Computed values

* 4H-SiC in P63mc, Mo on C's site, 4H polytype, hexagonal (h) C site, neutral, Mo relaxed off the site, like an interstitial beside a vacancy, averaged over directions: HSE06 (partly with r2SCAN force constants) + T-matrix and Boltzmann transport (remark: the same calculation in r2SCAN missed its lab check; rough, as it's largely extrapolated to long waves; from a small supercell, whose images affect the defect strongly) lattice thermal conductivity (LTC) with 1 × 10^21 defects/cm^3 at T = 300 K 52.4 W/(m·K)